1. CoBa₂B₂O₆ in C2/m, No. 12: r²SCAN+rVV10 (remark: not the ground state; doubtful) CBM effective mass 4.89 m0
2. Pd₃Au₄ intermetallic in Immm, No. 71, (010)-oriented surface, film thickness 9.8 Å: r2SCAN DOS near EF (about ±0.2 eV) 0.561 states/eV per atom
3. Ga₂B₃P₅ in Imm2, No. 44, Sn(P) center (next to 1 B), 1 of 15 replaced: r²SCAN+rVV10 ΔE_sub 2.73 eV
4. BaMgAu in P-62m: PBEsol volume 28.1 Å³ per atom